crystal, symmetry, functional, remark, total magnetic moment per atom [μB per atom]
orthorhombic CsBi₂CuS₄, "Cmc2₁, #36", r2SCAN meta-GGA, -, 0.00
Ba3Sb2O6, P-1, r2SCAN meta-GGA, -, 0.00
AgMo₆Se₈ Chevrel phase, -, r2SCAN meta-GGA, the magnetic order is undecided, 0.00
rhombohedral VZn₆, "R3̄, #148", r2SCAN+rVV10, -, 0.00
cubic Mg₄RhAg₃, "Im3̄m, #229", r2SCAN meta-GGA, -, 0.00
tetragonal V₅Si₄, "P4₁2₁2, #92", r2SCAN meta-GGA, -, 0.21
tetragonal CsCeCuTe₄, "P4/nmm, #129", r2SCAN+rVV10, -, 0.00
hexagonal V₂AlB₆, "P6/mmm, #191", r2SCAN meta-GGA, -, 0.00
monoclinic LiFeSi₄O₁₀, "P2/c, #13", r2SCAN+U, the magnetic order is undecided, 0.31
triclinic AgHgO₂, "P1̄, #2", r2SCAN meta-GGA, -, 0.00
rutile tin dioxide, -, r2SCAN+rVV10, -, 0.00
orthorhombic Sc₇Ir₂Te₂, "Imm2, #44", r2SCAN meta-GGA, -, 0.00
hexagonal LaAuGe, "P6₃mc, #186", r2SCAN+rVV10, -, 0.00
tetragonal Hf₂InGa₂, "P4/mbm, #127", r2SCAN meta-GGA, -, 0.00
tetragonal BaPdIn₂Ge, "I4mm, #107", r2SCAN meta-GGA, -, 0.00
monoclinic Ga₃AlN₄, "Pm, #6", HSE06+D3, -, 0.00
tetragonal AgAl₂AsSe₂, "I4̄m2, #119", r2SCAN+rVV10, -, 0.00
orthorhombic Pb₃ZrTi₂O₉, "Pmm2, #25", r2SCAN+U, -, 0.00
orthorhombic TiRuSi, "Ima2, #46", r2SCAN meta-GGA, -, 0.00
tetragonal Fe₂Pt, "I4/mmm, #139", r2SCAN meta-GGA, -, 2.14
trigonal La₂Pt₆Si, "P3̄m1, #164", r2SCAN meta-GGA, -, 0.00
La3AlTe6, Cmc21, HSE06 hybrid DFT, -, 0.00
Nb2SnB, P63/mmc, r2SCAN meta-GGA, -, 0.00
orthorhombic rubidium tin bromide, "Pnma, #62", r2SCAN+rVV10, -, 0.00
tetragonal Lu₁₆V₁₅O₆₀(PO₄), "I4̄m2, #119", r2SCAN meta-GGA, -, 0.00
K2Ag2GeSe4, Fddd, r2SCAN meta-GGA, -, 0.00
orthorhombic CaYSi₂, "Pmma, #51", r2SCAN meta-GGA, -, 0.00
cubic PdCu₃Ga₈, "Pm3̄m, #221", MS2, -, 0.00
ZnNiP2O7, P21/c, r2SCAN+U, -, 0.00
hexagonal GdGa₃, "P6₃/mmc, #194", r2SCAN meta-GGA, -, 0.00
rhombohedral CrSi₁₅N₃₂, "R3̄, #148", r2SCAN meta-GGA, the magnetic order is undecided, 0.04
HfTi2Al5, I4/mmm, r2SCAN meta-GGA, -, 0.00